{"compound": "IrRuSi4", "space_group": "R-3m, No. 166", "system": "(11-20) facet, film thickness 8.0 Å", "method": "PBE", "theoretical bandgap energy [eV]": 0.00}
{"compound": "Ni4AgCuSn2", "space_group": "P4/mmm", "method": "LDA", "density of states N(E) averaged over approximately EF ± 0.4 eV [states/eV per atom]": 0.537}
{"compound": "ordered In0.5Ga0.5S", "space_group": "R3m, No. 160", "system": "sheet, 1 monolayer", "method": "HSE06", "theoretical direct band gap [eV]": 3.078}
{"compound": "ordered Ga0.5Al0.5N", "space_group": "P3m1, No. 156", "system": "(11-20) facet, film thickness 7.9 Å", "method": "PBE", "CBM depth below vacuum [eV]": 3.64}